Computed values

| compound | case | functional | remark | result |
|---|---|---|---|---|
| [1-210](20-25) STGB of hcp Os | - | DFT (PBEsol) | the same calculation in r2SCAN missed its lab check; a lower structure may exist; may depend on the cell's size | grain boundary energy 2.007 J/m² |
| an isolated pair of neutral Sb and Re atoms | lowest electronic state found, classical scattering by the repulsive part of the potential, Sb striking Re at rest, by laboratory energy | scalar-relativistic r²SCAN | not checked against measurements | nuclear stopping power per unit atomic number density at 165 eV 449 eV Å²; nuclear stopping power per unit atomic number density at 496 eV 873 eV Å²; nuclear stopping power per unit atomic number density at 1654 eV 1670 eV Å²; nuclear stopping power per unit atomic number density at 4962 eV 2820 eV Å² |
| clean (110) surface of molybdenum | O atom (bonded to N, and to Mo of the surface) of intact adsorbed N2O, at a coverage of 0.89/nm² | PBEsol ΔSCF on r²SCAN+rVV10 geometries | not checked against measurements; at best metastable, as a reacted form is lower | O 1s binding energy shift relative to O bonded to N in gas-phase N2O (work function of the adsorbate-free surface added) -6.20 eV |
| amorphous Ga-Zn oxide (Ga:Zn = 1:2) | O atom (of a hydroxyl; neighbours Ga at 1.92 Å (which has 4 O), Zn at 2.08 Å (4 O), Zn at 2.22 Å (5 O); H at 0.970 Å; 0.97 Å from the defect) at interstitial H (charge +1; as a hydroxyl; nearest metals Ga at 2.4 Å, Zn at 2.5 Å, Zn at 2.6 Å, Ga at 2.8 Å and Zn at 3.1 Å) | r2SCAN meta-GGA | not checked against measurements; a learned potential made the glass; without the cell's charged background, about 0.2 eV higher per unit of positive charge; with the core hole its sign may differ | initial-state O 1s binding energy relative to the average for oxygen in the defect-free film 1.59 eV; initial-state chemical shift of the O 1s XPS binding energy from the same atom's defect-free value 2.12 eV |